Task: estimate the r2SCAN on HSE06 geometries result for a divacancy (V2) (V<sub>Ge</sub>–V<sub>Ge</sub>) in diamond-cubic germanium (#227) (at the measured lattice, charge -1, spin 1/2, about Cs symmetry, nucleus: Ge with 3 Ge at 2.48 to 2.50 Å, with the most spin, mean of 2 alike) (remark: this charge is never the stable one; may be spin-contaminated; the isotropic part lacks core polarization).
Answer: isotropic component of the germanium-73 hyperfine tensor -125 MHz and anisotropic ⁷³Ge hyperfine coupling constant b (A∥ = a + 2b) -6.76 MHz

Task: estimate the DD-PBE0 on HSE06 geometries result for a N dopant on a Si site in zinc-blende GeSi (an ordered alloy, charge 0, spin 1/2, about Td symmetry, nucleus: Ge with 4 Si at 2.40 to 2.41 Å, 7.05 Å from the atom with the most spin, mean of 12 alike) (remark: rough, as it's sensitive to the k-mesh; the isotropic part lacks core polarization).
Answer: isotropic component of the germanium-73 hyperfine tensor -4.83 MHz and anisotropic ⁷³Ge hyperfine coupling constant b (A∥ = a + 2b) -0.03 MHz